formula; symmetry; case; theory; DOS within ~0.4 eV of EF [states/eV per atom]
TiTa3Nb2C3; P3m1, no. 156; -; DFT-HSE06; 0.341
La2Ni4GeSb3; P-4m2, no. 115; -; DFT-HSE06; 0.391
Ir3NiSi2; Pmc21, no. 26; Ga substituting for Si (next to 9 Ir and 1 Ni), 1/8 substitution; BEEF-vdW; 0.627
TaWMo2; Imm2; neutral W-on-Mo antisite (next to 2 Mo, 4 Ta and 2 W), 36-atom cell; DFT-HSE06; 0.357